DFT results

- monoclinic Cu2InGaO4 (space group No. 10): PBEsol elastic Debye temperature 395.9 K
- Mo2RuCo (space group P4/mmm): r²SCAN elastic Debye temperature 473.5 K
- trigonal Ga3PAs2 (space group No. 156): PBEsol+D3(BJ) elastic Debye temperature 360.2 K
- trigonal ordered In0.25Ga0.75As (space group No. 156): r²SCAN elastic Debye temperature 313.4 K
- wurtzite CdTe (space group No. 186): PBEsol elastic Debye temperature 158.8 K; vs measured: CdTe (F-43m): Debye temperature 162.7 K (single crystal, from elastic constants)
- MgCdZnS3 (space group P3m1): PBE elastic Debye temperature 286.8 K
- tetragonal GaBP2 (space group No. 115): PBE elastic Debye temperature 613.6 K, hole mass (harmonic mean over directions) 0.244 m_e
- tetragonal ordered Zr0.5Hf0.5N (space group No. 123), at the lattice parameters of ZrTiN2: PBEsol elastic Debye temperature 632.3 K
- orthorhombic ordered Ga0.5Al0.5N (space group No. 31): PET-MAD-S 1.6 (machine-learned potential) elastic Debye temperature 744.7 K
- monoclinic ordered Sn0.125Si0.875C (space group No. 8): MACE-MPA-0+D3(BJ) (machine-learned potential) elastic Debye temperature 898.4 K
- tetragonal TiNbCN (space group No. 123): PBEsol elastic Debye temperature 833.8 K
- ThCoSn4 (space group Cmcm): PBEsol (remark: doubtful: it relaxed to a cell whose proportions differ from the given one's by over 8%) elastic Debye temperature 208.4 K
- monoclinic GeSi11 (space group No. 8): Tersoff (force field) elastic Debye temperature 545.3 K
- monoclinic InAl5P6 (space group No. 8): PET-OMat-S (machine-learned potential) elastic Debye temperature 470.1 K
- FeCoMn2 (space group Fm-3m): PBEsol elastic Debye temperature 528.5 K
- orthorhombic InAlPSb (space group No. 25): MACE-MPA-0 (machine-learned potential) elastic Debye temperature 266.6 K